{"compound": "Co monomer on Cu(100) with a quarter of the first-layer atoms replaced by Ga", "method": "transition-state theory on RPBE with r²SCAN+rVV10's prefactor", "remark": "not checked against measurements; the added element's arrangement is assumed", "single-path hopping rate in the most favorable direction at 25 °C [s⁻¹]": 110, "single-path hopping rate in the most favorable direction at 100 °C [s⁻¹]": 15000, "single-path hopping rate in the most favorable direction at 250 °C [s⁻¹]": 3.8e+06, "single-path hopping rate in the most favorable direction at 400 °C [s⁻¹]": 8.3e+07}